DFT results

compound & space group & case & method & average DOS within approximately ±0.4 eV of the Fermi level [states/eV per atom] \\
\hline
VTiTaC$_3$ & P3m1, no. 156 & neutral Ti vacancy defect, cell size N$_{atoms}$ = 24 & r²SCAN & 0.321 \\